[r2SCAN meta-GGA] Sr4In2Ga, (10-11) film, about 14 Å thick (on the ordered crystal's own axes), with Ca for the outermost Sr: workfunction = 3.07 eV
[r2SCAN meta-GGA] orthorhombic Hg1 Mg1 S2 in No. 33, (010)-oriented surface, 12.2 Å film: ionisation energy = 6.32 eV
[PET-OMAD-S (machine-learned potential)] monoclinic Al4 Ga2 Pd3 Ru3 in No. 12: G_VRH = 84.90 GPa, Young's modulus E in the Hill approximation = 219.7 GPa, maximum zone-centre vibrational frequency of the computational cell = 364.4 cm-1, enthalpy of mixing ΔH_mix from the P4/mmm end members RuPdGa2 and RuPdAl2 = -2.072 meV/atom, Poisson's ratio (Hill) = 0.294, speed of sound (longitudinal, polycrystalline) = 5.727 km/s
[r2SCAN meta-GGA] BaZrAs2O8 in C2/m: length of lattice vector a = 8.631 angstrom, cell length b = 5.590 angstrom, cell parameter along the c axis = 7.992 angstrom
[GGA-PBEsol] Sc4FeAl3 in P4/mmm: frequency of the lowest Γ-point optical mode (negative values denote imaginary frequencies) = 99.57 cm-1
[r2SCAN meta-GGA] monoclinic Ca1 Lu2 Po4 in No. 10, neutral V_{Lu} (site 2 of 2), 28-atom cell: average displacement of first-nearest-neighbor atoms away from the defect site = -0.016 angstrom, largest atomic shift in the host crystal = 0.111 angstrom
[HSE06 hybrid DFT] orthorhombic Cu2 Ge1 Se3 in No. 36, (010)-oriented surface, 10.1 Å film: electron affinity = 4.16 eV
[r2SCAN meta-GGA] tetragonal Al in No. 139: length of lattice vector a = 2.811 angstrom, cell parameter along the c axis = 4.028 angstrom
[GGA-PBEsol] hexagonal Ag1 La5 Pb3 in No. 193: density of states N(E) averaged over approximately EF ± 0.4 eV = 1.029 states/eV per atom
[SOGGA] rhombohedral Bi2 Ca1 O6 Zr1 in No. 146, Cd_{Bi} (site 2 of 2), 1 in 8: computed width of the largest electronic gap close to EF = 2.962 eV, computed energy gap between occupied and unoccupied states = 0.000 eV
[GGA-PBEsol] G-phase Ti6Co7Al16, Zn_{Co} (site 1 of 2), 1 in 7: density of states N(E) averaged over approximately EF ± 0.4 eV = 0.567 states/eV per atom
[HISS] monoclinic Br6 Li2 U1 in No. 12: net magnetic moment μ = 0.22 Bohr magnetons per atom